Computed values

1. the reaction CCHCH2CO* → CCHCHCO* + H* on Ru(0001): RPBE//rev-vdW-DF2 activation barrier from the adsorbed reactant 0.39 eV